DFT results

compound  symmetry  functional  remark  E<sub>f</sub> [eV/atom]
hexagonal YRu<sub>3</sub>Si<sub>2</sub>  P6/mmm  r²SCAN  doubtful: it includes the strain energy of another functional's geometry  -0.69
Ga5AlAs6  C222  GGA-PBE  -  -0.37